First-principles data

TlGaO<sub>2</sub> (#46)
functional: r2SCAN
density: 8.09 g/cm³
energy above the convex hull of competing phases: -17 meV per atom
cohesive energy (E<sub>coh</sub>): 4.22 eV atom⁻¹

CaIr<sub>2</sub>B<sub>2</sub> (#70)
functional: r2SCAN+rVV10
density: 10.19 g/cm³
energy above the convex hull of competing phases: -90 meV per atom
cohesive energy (E<sub>coh</sub>): 6.75 eV atom⁻¹
density of states at the Fermi level: 0.14 per eV per atom

SrLaRh<sub>4</sub> (#216)
functional: r2SCAN
density: 9.39 g/cm³
energy above the convex hull of competing phases: -3 meV per atom
cohesive energy (E<sub>coh</sub>): 5.09 eV atom⁻¹
density of states at the Fermi level: 0.73 per eV per atom

Li2SrGeS4 (I-42m)
functional: rev-vdW-DF2
density: 3.02 g/cm³
energy above the convex hull of competing phases: -41 meV per atom
experiment: density = 3.027 g/cm³ (tetragonal, calculated from X-ray cell)

YCuSeS (P3m1)
functional: r2SCAN
density: 5.01 g/cm³
energy above the convex hull of competing phases: 3 meV per atom
cohesive energy (E<sub>coh</sub>): 4.89 eV atom⁻¹

Rb<sub>2</sub>CaAu<sub>2</sub>H<sub>2</sub> (#139)
functional: r2SCAN
density: 5.33 g/cm³
cohesive energy (E<sub>coh</sub>): 2.52 eV atom⁻¹

La2Ir2Br (P-6m2)
functional: r2SCAN+rVV10
density: 9.14 g/cm³
energy above the convex hull of competing phases: 36 meV per atom
cohesive energy (E<sub>coh</sub>): 6.21 eV atom⁻¹
density of states at the Fermi level: 0.62 per eV per atom

BiTe (P-3m1)
functional: r2SCAN+rVV10
density: 8.00 g/cm³
energy above the convex hull of competing phases: 3 meV per atom
cohesive energy (E<sub>coh</sub>): 2.75 eV atom⁻¹
density of states at the Fermi level: 0.02 per eV per atom
experiment: density = 8.16 g/cm³ (tsumoite, measured specific gravity)

Sr2BeTiO5 (Imma)
functional: r2SCAN
density: 4.87 g/cm³
energy above the convex hull of competing phases: 59 meV per atom
cohesive energy (E<sub>coh</sub>): 6.12 eV atom⁻¹

CaNi<sub>3</sub>Zn<sub>2</sub> (#65)
functional: r2SCAN
density: 6.61 g/cm³
energy above the convex hull of competing phases: -16 meV per atom
cohesive energy (E<sub>coh</sub>): 3.42 eV atom⁻¹
density of states at the Fermi level: 0.41 per eV per atom

K<sub>2</sub>AgTaO<sub>4</sub> (#123)
functional: r2SCAN
density: 5.60 g/cm³
cohesive energy (E<sub>coh</sub>): 5.14 eV atom⁻¹

La2H5 (R-3m)
functional: r2SCAN+rVV10
density: 5.00 g/cm³
cohesive energy (E<sub>coh</sub>): 3.59 eV atom⁻¹
density of states at the Fermi level: 0.128 per eV per atom

Th<sub>2</sub>AsS (#166)
functional: r2SCAN
density: 9.38 g/cm³
energy above the convex hull of competing phases: 1 meV per atom
cohesive energy (E<sub>coh</sub>): 6.25 eV atom⁻¹
density of states at the Fermi level: 0.65 per eV per atom

ScAl<sub>3</sub>C<sub>3</sub> (#194)
functional: r2SCAN+rVV10
density: 3.33 g/cm³
energy above the convex hull of competing phases: -84 meV per atom
cohesive energy (E<sub>coh</sub>): 6.02 eV atom⁻¹

MgAl<sub>2</sub>S<sub>4</sub> (#82)
functional: r2SCAN+rVV10
density: 2.25 g/cm³
energy above the convex hull of competing phases: 22 meV per atom
cohesive energy (E<sub>coh</sub>): 4.48 eV atom⁻¹

Cs<sub>2</sub>CN<sub>2</sub>HCl (#62)
functional: r2SCAN
density: 3.39 g/cm³
energy above the convex hull of competing phases: 35 meV per atom
cohesive energy (E<sub>coh</sub>): 4.05 eV atom⁻¹

orthorhombic CaCl<sub>2</sub> (#58)
functional: r2SCAN+rVV10
density: 2.25 g/cm³
energy above the convex hull of competing phases: 10 meV per atom
cohesive energy (E<sub>coh</sub>): 4.41 eV atom⁻¹
experiment: density = 2.15 g/cm³ (hydrophilite), cohesive energy = 4.17 eV per atom (heats of formation)

Cs<sub>2</sub>B<sub>4</sub>O<sub>7</sub> (#2)
functional: r2SCAN+rVV10
density: 3.65 g/cm³
energy above the convex hull of competing phases: 29 meV per atom
cohesive energy (E<sub>coh</sub>): 6.16 eV atom⁻¹

BaLa<sub>2</sub>O<sub>4</sub> (#227)
functional: r2SCAN
density: 5.51 g/cm³
energy above the convex hull of competing phases: 22 meV per atom
cohesive energy (E<sub>coh</sub>): 6.45 eV atom⁻¹

K<sub>2</sub>LiAlH<sub>3</sub>F<sub>3</sub> (#160)
functional: r2SCAN+rVV10
density: 2.43 g/cm³
energy above the convex hull of competing phases: 12 meV per atom
cohesive energy (E<sub>coh</sub>): 3.64 eV atom⁻¹

zinc-blende LiF (F-43m)
functional: r2SCAN+rVV10
density: 2.21 g/cm³
energy above the convex hull of competing phases: 56 meV per atom
cohesive energy (E<sub>coh</sub>): 4.40 eV atom⁻¹
experiment: LiF (NaCl structure, Fm-3m): cohesive energy = 4.26 eV per atom; LiF (rock-salt, Fm-3m): density = 2.6 g/cm³

LiVO<sub>3</sub> (#161)
functional: r2SCAN
density: 3.73 g/cm³
cohesive energy (E<sub>coh</sub>): 5.46 eV atom⁻¹
experiment: LiVO3 (C2/c): density = 3.005 g/cm³ (single crystal, Archimedes)

ErSc<sub>3</sub>O<sub>6</sub> (#146)
functional: r2SCAN
density: 5.43 g/cm³
energy above the convex hull of competing phases: 46 meV per atom

Ba<sub>3</sub>SbF<sub>4</sub> (#123)
functional: r2SCAN+rVV10
density: 5.22 g/cm³
energy above the convex hull of competing phases: 22 meV per atom
cohesive energy (E<sub>coh</sub>): 5.08 eV atom⁻¹
density of states at the Fermi level: 0.13 per eV per atom

ScI<sub>2</sub> (#164)
functional: r2SCAN+rVV10
density: 5.00 g/cm³
cohesive energy (E<sub>coh</sub>): 3.66 eV atom⁻¹
density of states at the Fermi level: 0.61 per eV per atom

Ca2HgZn2 (I4/mmm)
functional: r2SCAN
density: 5.47 g/cm³
energy above the convex hull of competing phases: 210 meV per atom
cohesive energy (E<sub>coh</sub>): 1.74 eV atom⁻¹
density of states at the Fermi level: 0.59 per eV per atom

V2Mo2O11 (C2)
functional: r2SCAN+rVV10
density: 3.94 g/cm³
energy above the convex hull of competing phases: 28 meV per atom
cohesive energy (E<sub>coh</sub>): 5.80 eV atom⁻¹

Pb<sub>3</sub>GeBr<sub>8</sub> (#166)
functional: vdW-DF3-opt2
density: 5.53 g/cm³
energy above the convex hull of competing phases: 37 meV per atom

Sc<sub>7</sub>Zr<sub>3</sub>Si<sub>6</sub> (#189)
functional: r2SCAN
density: 4.06 g/cm³
energy above the convex hull of competing phases: 9 meV per atom
cohesive energy (E<sub>coh</sub>): 5.40 eV atom⁻¹
density of states at the Fermi level: 0.45 per eV per atom

BiSCl (#62)
functional: optB86b-vdW
density: 5.59 g/cm³
energy above the convex hull of competing phases: 28 meV per atom
experiment: density = 6.04 g/cm³ (298 K, X-ray)

CaAl<sub>2</sub>Se<sub>4</sub> (#125)
functional: r2SCAN
density: 3.84 g/cm³
cohesive energy (E<sub>coh</sub>): 4.17 eV atom⁻¹

Ni<sub>2</sub>TlIn<sub>2</sub> (#164)
functional: r2SCAN
density: 10.12 g/cm³
cohesive energy (E<sub>coh</sub>): 3.29 eV atom⁻¹
density of states at the Fermi level: 0.336 per eV per atom